Computed values

1. pristine (0001) facet of α-phase Al2O3, surface Al atom (bonded to 3 O, and to N of the adsorbate; 0.4 Å above the adsorbate-free surface's top heavy atom) beside reacted trisilylamine (split into H8NSi3 (on Al and O) and H (on Al)), areal coverage of 0.73 per square nanometer: PBEsol ΔSCF on r2SCAN+rVV10 geometries (remark: its lab check passed, but had no case like this; other products may be lower) core-level Al 2p3/2 binding-energy shift (relative to the substrate's own line) -0.08 eV
2. CHCCHCCCH adsorbed on Ru(10-11): rev-vdW-DF2 shortest bond from adsorbate C to surface Ru 2.07 Å, C-H bond length within the adsorbate 1.10 Å, longest C-C bond length within the adsorbate 1.45 Å
3. 2H-MoSe2, Al substitutional on Mo (Al_Mo): HSE06 (remark: not checked against measurements) highest stable charge 0.00 e, lowest stable charge -2 e
4. rearranged form of hydroxylated hexagonal La2O3(0001), with OH, after replacing 5.0 OH per nm² by Cl, reaction OH(surface) + HCl(g) → Cl(surface) + H2O(g), 1.20 nm² cell: r2SCAN+rVV10 (remark: not checked against measurements; a rebuilt layer, which a real surface needn't reach) mean reaction energy (from zero up to this coverage) -0.96 eV, mean reaction energy (from 2.5 per nm² up to this coverage) -0.81 eV
5. vapor-phase ligand metathesis of TaCl5 with Al(C2H5)3 giving Ta(C2H5)Cl4 and Al(C2H5)2Cl: r2SCAN-D4//ωB97X-D3(BJ) (remark: not checked against measurements) transition-state enthalpy at 298 K (relative to the separated reactants, singlet path, step 2 of 2) -59.4 kJ/mol
6. gaseous GaMe(nPr), name: methyl(propyl)gallium: binary-encounter-Bethe (BEB) theory on Hartree-Fock orbitals with an ωB97M-V threshold (remark: not checked against measurements) electron-impact ionization rate coefficient (Maxwellian electrons, kT = 2 eV) 8.2e-16 m³/s, electron-impact ionization rate coefficient (Maxwellian electrons, kT = 3 eV) 4.4e-15 m³/s, electron-impact ionization rate coefficient (Maxwellian electrons, kT = 5 eV) 2.3e-14 m³/s, electron-impact ionization rate coefficient (Maxwellian electrons, kT = 10 eV) 1.1e-13 m³/s
7. t-ZrO2:Gd (P42/nmc) with 6.25% Gd on the cation sublattice and 1.56% charge-compensating V_O on the O sublattice, coherent with the (111) plane of the polar phase at +2% biaxial strain, in its own most stable orientation, one SQS supercell (Zr30Gd2O63): LDA (remark: the same calculation in r2SCAN+rVV10 missed its lab check; the tetragonal cell is distorted, and is tetragonal only on average; functionals disagree widely) mean static permittivity (at fixed strain) 39.4, static permittivity normal to the film (at fixed strain, with its fourfold axis at about 55° to the film's normal) 27.2, lowest principal static permittivity (at fixed strain) 22.1, middle principal static permittivity (at fixed strain) 33.3, highest principal static permittivity (at fixed strain) 62.6
8. Mo-doped m-Hf0.5Zr0.5O2 (space group P21/c), 12.5% Mo and 6.25% charge-compensating vacancies on the cation sites, fully relaxed, single Zr14Hf12Mo4O64 SQS: r2SCAN+rVV10 (remark: not checked against measurements) mean optical permittivity 4.98
9. P21/c Hf0.5Zr0.5O2 co-doped with 3.12% Al and 3.12% Y on the cation sublattice, charge-compensated by vacancies on 1.56% of O sites, fully relaxed, single Hf15Zr15AlYO63 SQS: HSE06 on r2SCAN+rVV10 geometries (remark: not checked against measurements) highest filled level relative to the polar Pca21 phase's (aligned at the anions) -0.02 eV, lowest empty level relative to the polar Pca21 phase's (aligned at the anions) 0.08 eV
10. bilayer of WSSe (S-W-Se from the bottom) on MoSSe (S-Mo-Se from the bottom) in AbA CbC stacking, site order bottom to top, uppercase = anion, coherently strained layers: r2SCAN+rVV10 (remark: not checked against measurements) energy relative to AbA BaB stacking 18.42 meV per unit cell, interlayer spacing between the facing atomic planes 3.281 Å, electrostatic potential step (vacuum above minus below) 1401.2 mV, interlayer shear mode of rigid layers 12.4 cm-1, interlayer breathing mode of rigid layers 27.1 cm-1, electron transfer from the lower layer to the upper 1.80 ×10¹² cm⁻²
11. formation of the CF2⁺/O⁻ ion pair in electron collisions with free COF2 molecules: B2GP-PLYP-D3(BJ)//ωB97X-D3(BJ) (remark: not checked against measurements) thermochemical threshold energy at 0 K 16.64 eV
12. amorphous Si2N2O with 1.7 NH2, 3.4 OH and 3.4 NH per nm², reaction O-H* + SiH3Me → O-SiH2Me* + H2 (SiH3Me = methylsilane), 1.18 nm² cell: HSE06-D3(BJ)//r2SCAN+rVV10 (remark: not checked against measurements; its edge-sharing tetrahedra may be unusually reactive; one patch of a glass that a learned potential made; the gaseous product is hardly bound there; the slab has a lower form) reaction energy (from the separated reactants to the adsorbed products) -1.09 eV
13. the aqueous cleavage of the In-As bond of In(OH)2(H2O)-AsH2 (a cluster model of InAs) by OH⁻, 3 further explicit waters, etchant at 1 mol/L, an alternative to the lowest path found, hydrolysis: ωB97M-V/C-PCM//B3LYP-D4 (remark: this method missed its lab check; the metal has fewer neighbors than in many solids, so may react far more easily than its film; the metal may hold too few waters; ωB97M-V's barriers on metals are below measured ones) Gibbs energy barrier at 25 °C (largest rise from the reactants or any minimum reached first) 113.7 kJ/mol
14. amorphous InGaZnO4 of low density (5.53 g/cm³), In atom (neighbours O at 2.10, 2.11 and 2.13 Å; nearest metal Zn at 3.08 Å; 2.24 Å from the defect) with the most spin in its sphere at an O vacancy holding one H (charge 0; as H on metal; the missing O was bonded to 1 In, 1 Ga and 2 Zn; nearest metals Ga at 1.9 Å, Zn at 2.0 Å, In at 2.2 Å, Zn at 2.7 Å and Ga at 3.5 Å): LAK on r2SCAN geometries (remark: a learned potential made the glass; it may ionize in a larger cell; this form is never the stable one in HSE06) net s spin on the atom (in its PAW sphere) 0.218 electrons, net p spin on the atom (in its PAW sphere) 0.090 electrons, net d spin on the atom (in its PAW sphere) -0.008 electrons
15. Si(100)-(2×1) slab fully Cl-capped at the dimers, one Cl per dimer atom, etch step (*Ge)SiCl3 + *Ge-Cl → *Ge-*Ge + SiCl4(g) (SiCl4 leaving, with a neighbour's Cl; once the site has reacted with 2 Cl2; Ge in place of three of the site's Si neighbours), 1.18 nm^2 surface supercell: r2SCAN+rVV10 (remark: not checked against measurements; includes the strain of a crowded layer) reaction energy (to the separated products, at the best site found) -1.47 eV
16. the gas-phase dissociation HfH(NMe2)2⁻ → HfH(NMe2)⁻ + NMe2: ωB97M-V//ωB97X-D3(BJ) (remark: not checked against measurements) dissociation energy at 0 K 3.84 eV
17. SiHF2* dissociation to SiF2* + H* on Ni-terminated δ-Ni2Si(100) (cell axes ordered b < a < c): r2SCAN+rVV10//rev-vdW-DF2 (remark: the same calculation in rev-vdW-DF2 missed its lab check; the top lies below the separated reactants or products) activation barrier from the adsorbed reactant 0.34 eV
18. amorphous In2O3, O atom (bonded to 4 In; 3.64 Å from the defect) at interstitial H (charge +1; as a hydroxyl; nearest metals In at 2.5 Å, In at 2.5 Å, In at 2.6 Å, In at 2.7 Å and In at 2.8 Å): HSE06 on r2SCAN geometries (remark: such values missed their lab check; a learned potential made the glass) quadrupole coupling C_Q of ¹⁷O -3.37 MHz
19. isolated neutral Cd–Cs diatomic system, lowest state found, head-on (180° c.m. scattering), c.m. energies: scalar-relativistic PBE0 (remark: not checked against measurements) distance of closest approach (at 1 eV) 2.840 Å, distance of closest approach (at 3 eV) 2.379 Å, distance of closest approach (at 10 eV) 1.938 Å, distance of closest approach (at 30 eV) 1.592 Å, distance of closest approach (at 100 eV) 1.260 Å, distance of closest approach (at 300 eV) 1.000 Å
20. rock salt GaN with Lu on 16.7% of the cation sites, stress-free, one quasi-random Ga40Lu8N48 cell: r2SCAN+rVV10 mean Bader charge of Ga 1.71 e, mean Bader charge of Lu 1.99 e, mean Bader charge of N -1.75 e
21. ordinary-density a-SiO2 constructed with a bond-switching algorithm, reaction Si-O + H2O → Si-OH + H-O of one molecule with one Si-O bond, one site chosen for a low-lying TS, d(Si–O) = 1.63 Å, ∠Si–O–Si = 130°, 4 O on the attacked Si, 2 Si on the leaving O: r2SCAN+rVV10 (remark: not checked against measurements; the glass is a bond-switching model) energy of the molecule beside the bond before it reacts (relative to the free gas and the empty glass) -0.31 eV
22. Si-site Ti at the (101) twin boundary in the C54 phase of TiSi2, substituting for Si 2.0 Å from the boundary plane, one antisite atom per 0.80 nm², with a the shortest axis and c the longest: r²SCAN (remark: not checked against measurements) segregation energy from a substitutional site in bulk TiSi2 (negative if bound) -0.50 eV
23. MgO (Fm-3m), P on O's site, neutral, 1 unpaired electron, 1e20 defects/cm³: HSE06 (partly with r2SCAN force constants) + T-matrix and Boltzmann transport (remark: the same calculation in r2SCAN missed its lab check; leaves out scattering by the defect's spin or reorientation; the change in the bonds probably reaches beyond the atoms calculated) lattice thermal conductivity at 300 K (free paths limited by boundaries to 20 nm) 14.4 W/(m K), lattice thermal conductivity at 300 K (free paths limited by boundaries to 100 nm) 21.0 W/(m K), lattice thermal conductivity at 300 K (free paths limited by boundaries to 1000 nm) 27.5 W/(m K)
24. gas-phase dissociation H2O2⁺ → OH⁺ + OH, parent molecule: hydrogen peroxide: ωB97M-V//ωB97X-D3(BJ) (remark: not checked against measurements) dissociation energy at 0 K 4.59 eV